First-principles data

At the WC level, Cu2CdSiSe3Te (Cm, no. 8) shows an energy of formation of -0.2 eV per atom. According to PET-OMat-S (machine-learned potential), CdZnTe2 (Pmm2) has a lowest optical phonon at the zone centre (negative if imaginary) of 28.76 cm⁻¹. At the BLYP level, SnSSe (I41md, no. 109) (+0.5% [110] uniaxial strain) shows an energy relative to the unstrained cell of 0.051 meV/atom and a uniaxial stress, positive in tension of 0.151 GPa. According to HSE06 hybrid DFT, the Ti-Ta-Cr compound TiTaCr4 (F-43m, no. 216) ((110) biaxial strain, ε∥ = +2%, ε⊥ = 0) has a calculated band gap of 0.0 eV. At the r2SCAN meta-GGA level, the Hf-Al compound HfAl5 (Cmmm, no. 65) (remark: without LO-TO splitting) shows a top optical phonon of 330 cm⁻¹. According to r2SCAN+rVV10, TiSeTe (C2/m) has a volume of 25 Å³ per atom. According to rVV10, Mo3SnS6Se2 (P3m1) has an energy of formation of -0.6 eV per atom. At the HSE12s level, the titanium zinc germanide Ti2ZnGe3 (Amm2, no. 38) ((100) biaxial strain, ε = -1%) shows a volume of 15 Å³ per atom. At the r2SCAN+rVV10 level, Sc3AsS2 (C2/m, no. 12) shows a density of states within about 0.4 eV of the Fermi level of 0.430 states/eV per atom. At the PET-OMAD-S (machine-learned potential) level, the magnesium germanide MgGe2 (R-3m, no. 166) shows an energy of formation of -0.1 eV per atom. At the r2SCAN meta-GGA level, InGa3S4Te2 (P1, no. 1) shows a volume of 27 Å³ per atom. According to DFT (PBEsol), the Au-Cu-Sn compound AuCu2Sn (Amm2, no. 38) has a lowest optical phonon at the zone centre (negative if imaginary) of 39.26 cm⁻¹. According to HSE12s, ZnHg3Se4 (Amm2) has a calculated band gap of 0.4 eV. At the HSEsol level, Mg2Bi2O7 (C2/m) (on the lattice of Mg2V2O7) shows a calculated smallest direct gap of 2.250 eV. According to HSE06 hybrid DFT, CsRbCdCa2O4 (Cm, no. 8) has a calculated band gap of 2.9 eV. At the DD-r2SCANH level, CdMgZnSSe2 (Cc, no. 9) (+1.5% [010] uniaxial strain) shows a calculated band gap of 3.2 eV. At the r2SCAN meta-GGA level, SnGe7C4 (P3m1, no. 156) (+0.5% [11-20] uniaxial strain) shows a volume of 16 Å³ per atom. According to r2SCAN meta-GGA, the barium tin germanide Ba2SnGe (Amm2, no. 38) ((001) biaxial strain, ε = +0.75%) has a lowest optical phonon at the zone centre (negative if imaginary) of 65.22 cm⁻¹. According to PET-OMat-S (machine-learned potential), the Hf-In compound Hf5In (P-62m, no. 189) has an elastic constant C44 of 46.74 GPa, a Poisson's ratio (Hill average) of 0.293, a longitudinal speed of sound in a polycrystal of 3.720 km/s, a transverse speed of sound in a polycrystal of 2.014 km/s and an elastic Debye temperature of 238.1 K. As measured, ZrS2 (P-3m1) has a band gap of 1.68 eV (n-type). At the HSE06 hybrid DFT level, zirconium(IV) sulfide (ZrS2) (Fd-3m, no. 227) shows a calculated band gap of 1.3 eV. At the DFT (PBEsol) level, the Ca-Sc compound CaSc3 (P-6m2, no. 187) (remark: without LO-TO splitting) shows a top optical phonon of 234 cm⁻¹. According to r2SCAN+rVV10, the Ti-Au-Zn-Ga compound TiAuZnGa (Pmmm, no. 47) has a density of states within about 0.2 eV of the Fermi level of 0.498 states/eV per atom and a mean Fermi velocity of 4.963 10⁵ m/s. At the r2SCAN meta-GGA level, Ga4AlBN6 (R3, no. 146) (at a pressure of 6 GPa) shows a volume of 10 Å³ per atom. According to SevenNet-0 (machine-learned potential), AgGe2SiP4 (Fmm2, no. 42) (remark: doubtful: it relaxed to a cell whose proportions differ from the given one's by over 8%; without LO-TO splitting) has a top optical phonon of 388 cm⁻¹. According to GW (G0W0@r2SCAN), CdMg2S2Se (R3m, no. 160) (at a pressure of 2 GPa) has a calculated smallest direct gap of 3.089 eV. At the r2SCAN meta-GGA level, ScPbIO6 (P312, no. 149) shows a lowest optical phonon at the zone centre (negative if imaginary) of 73.14 cm⁻¹. At the HSE06 hybrid DFT level, the Hf-Ti-Zn compound HfTiZn2 (Fm-3m, no. 225) shows a calculated band gap of 0.0 eV. According to DFT (PBEsol), wurtz-stannite MgCu2SiSe4 (-1.2% [010] uniaxial strain) (remark: doubtful) has a mean electronic relative permittivity of 8.396 and a long-wavelength refractive index (mean over directions) of 2.897. At the MS2 level, the Mg-Pt-Ga compound MgPt6Ga (P4/mmm, no. 123) shows a volume of 15 Å³ per atom. According to r2SCAN+D3(BJ)-ATM, PdSe2Br6 (P-1, no. 2) (at a pressure of 4 GPa) has a calculated smallest direct gap of 1.195 eV. According to MACE-MPA-0 (machine-learned potential), W4GeSi7 (P4mm, no. 99) has an energy of formation of -0.3 eV per atom. According to AK13, the barium zinc oxide Ba4ZnO5 (I4, no. 79) has a mean electronic relative permittivity of 3.866, a long-wavelength refractive index (mean over directions) of 1.966 and a birefringence (extraordinary less ordinary index) of -0.092.